Simulation summary

At the MGGAC level, Mn2Pd4SiGe (Amm2) (1 + 1 superlattice) shows a net magnetization of 1.09 μB/atom.
At the PBEsol level, Fe₄Co₂SiGe (P4̄m2) (superlattice, 1/1 stacking) shows a net magnetization of 1.23 μB/atom.
At the BEEF-vdW level, La₂MnRh₂ (Immm) shows a net magnetization of 0.73 μB/atom.
At the PBEsol level, ZrTiMn₂Co₂ (Imm2) (superlattice, 1/1 stacking) shows a net magnetization of 0.29 μB/atom.
According to MS1, VSeS (P3̄m1) (superlattice, 4/4 stacking) has a net magnetization of 0.34 μB/atom.
According to PBEsol, VRu₂Si (Fm3̄m) (remark: not the ground state) has a net magnetization of 0.21 μB/atom.
At the LDA level, Ti₂W₄MnCo (P4̄m2) (superlattice, 1/1 stacking) shows a net magnetization of 0.00 μB/atom.
According to TM, MnTe (Fm3̄m) (remark: not the ground state) has a net magnetization of 2.28 μB/atom.